Simulation summary

Q: What does LDA give for cubic potassium hexafluorotantalate(V) [Fm-3m, no. 225] (remark: doubtful)?
A: The average electron effective mass is 6.87 m0.

Task: estimate the LDA result for hexagonal AlPt2Sc [P63/mmc, no. 194] (at the lattice parameters of ScPt2Sn).
Answer: electronic DOS in a window of about ±0.2 eV centered on the Fermi energy 0.652 states/eV per atom

Task: estimate the LDA result for ZnIn2SnN4 [I-42m].
Answer: volume 14.3 Å^3/atom

Q: What does BLYP give for tetragonal ordered In0.5Al0.5P [P-4m2, no. 115] (under 2 GPa) (remark: without LO-TO splitting)?
A: The highest phonon wavenumber at q = 0 (without LO–TO splitting) is 414 cm⁻¹.

Q: What does evGW@r²SCAN give for Ca2Ga2Se5 [P-3m1] (on the lattice of Ca2Al2Se5)?
A: The calculated band gap is 1.66 eV.

Q: What does PBEsol+DMFT give for hexagonal AlNTi2 [P63/mmc, no. 194] (shear strain of +3.38% between the [0001] and [11-20] directions)?
A: The largest long-lived d-shell local moment in the paramagnetic state is 0.070 μB, the maximum instantaneous local moment of a d shell is 1.552 μB and the quasi-particle mass in units of the bare band mass is 1.164.

Task: estimate the LDA result for ScSbNi2O6 [R3] (remark: not the ground state; doubtful: it includes the strain energy of another functional's geometry).
Answer: ΔHf -1.79 eV per atom

Q: What does HSE06 give for orthorhombic GeO4Ti [Pmmm, no. 47] (at the lattice parameters of GeSiO4)?
A: The calculated lowest direct bandgap is 3.516 eV.

Task: estimate the HSE06 result for tetragonal Br2CaCl2Rb2 [I4/mmm, no. 139].
Answer: lowest zone-center optical phonon frequency (negative if imaginary) 34.06 cm⁻¹

Q: What does SevenNet-0 (machine-learned potential) give for cubic Ba2HfO6Ta [Fm-3m, no. 225]?
A: The volume is 14.5 Å^3/atom.

Q: What does HSE06+D3(BJ) give for trigonal antimony sulfochloride [P3m1, no. 156]?
A: The lowest zone-center optical phonon frequency (negative if imaginary) is 91.66 cm⁻¹.

Task: estimate the GAM result for orthorhombic Fe2Ge2LaSi4Y [Amm2, no. 38].
Answer: ΔHf -0.37 eV per atom

Task: estimate the r2SCAN result for cubic H6Na2Pd [Fm-3m, no. 225] (+2% axial strain in the [001] direction).
Answer: calculated lowest direct bandgap 3.998 eV

Q: What does PBE0 give for CdZnSi2As4 [I-4] (remark: without LO-TO splitting)?
A: The highest phonon wavenumber at q = 0 (without LO–TO splitting) is 403 cm⁻¹.

Q: What does PBEsol give for tetragonal Ga4N3P [I-42m, no. 121]?
A: The ΔHf is -0.41 eV per atom.

Task: estimate the r²SCAN+D3(BJ) result for trigonal HfSe6TiZr [P312, no. 149] (under 0.5 GPa).
Answer: ΔV/V0 -1.536 %